{"formula": "reduced-density amorphous InGaZnO4 (ρ = 5.24 g cm⁻³)", "case": "Ga atom (neighbours O at 1.81, 1.84, 1.85 and 1.88 Å; nearest metal Ga at 3.04 Å; 4.34 Å from the defect) at an O vacancy (charge +1; the missing O was bonded to 2 Ga and 1 Zn; nearest metals Ga at 1.7 Å, Ga at 1.8 Å, Zn at 3.3 Å, Ga at 3.9 Å and In at 3.9 Å)", "xc": "r2SCAN", "remark": "not checked against measurements; a learned potential made the glass; this method's Ga and In couplings were 30 to 70% too small in two measured radicals; the isotropic part lacks core polarization; this form is never the stable one in HSE06", "isotropic hyperfine coupling a_iso of gallium-69 [MHz]": 94.0, "smallest-magnitude principal value of the ⁶⁹Ga hyperfine tensor [MHz]": 91.0, "⁶⁹Ga hyperfine tensor eigenvalue of second-largest magnitude [MHz]": 91.0, "⁶⁹Ga hyperfine principal value (largest in magnitude) [MHz]": 101}
{"formula": "amorphous form of Ga2O3", "case": "Ga atom (neighbours O at 1.83, 1.85, 1.92 and 1.97 Å; nearest metal Ga at 2.85 Å; 4.82 Å from the defect) at an O vacancy holding one H (charge 0; as H on metal; the missing O was bonded to 3 Ga; nearest metals Ga at 1.9 Å, Ga at 2.0 Å, Ga at 2.4 Å, Ga at 3.4 Å and Ga at 3.6 Å)", "xc": "HSE06 on r2SCAN geometries", "remark": "not checked against measurements; a learned potential made the glass; it may ionize in a larger cell; this method's Ga and In couplings were 30 to 70% too small in two measured radicals; the isotropic part lacks core polarization; this form is never the stable one in HSE06", "isotropic hyperfine coupling a_iso of gallium-69 [MHz]": 360, "smallest-magnitude principal value of the ⁶⁹Ga hyperfine tensor [MHz]": 355, "⁶⁹Ga hyperfine tensor eigenvalue of second-largest magnitude [MHz]": 356, "⁶⁹Ga hyperfine principal value (largest in magnitude) [MHz]": 370}
{"formula": "amorphous Ga-Zn oxide (Ga:Zn = 5:1)", "case": "Ga atom (neighbours O at 1.90, 1.91 and 1.94 Å; H at 1.88 Å; nearest metal Zn at 2.77 Å; 1.88 Å from the defect) with the most spin in its sphere at an O vacancy holding one H (charge 0; as H on metal; the missing O was bonded to 3 Ga; nearest metals Ga at 1.8 Å, Ga at 1.9 Å, Ga at 2.8 Å, Ga at 2.9 Å and Zn at 3.4 Å)", "xc": "HSE06 on r2SCAN geometries", "remark": "not checked against measurements; a learned potential made the glass; the structure isn't a minimum in HSE06; this method's Ga and In couplings were 30 to 70% too small in two measured radicals; the isotropic part lacks core polarization; this form is never the stable one in HSE06", "isotropic hyperfine coupling a_iso of gallium-69 [MHz]": 1965, "smallest-magnitude principal value of the ⁶⁹Ga hyperfine tensor [MHz]": 1906, "⁶⁹Ga hyperfine tensor eigenvalue of second-largest magnitude [MHz]": 1911, "⁶⁹Ga hyperfine principal value (largest in magnitude) [MHz]": 2076}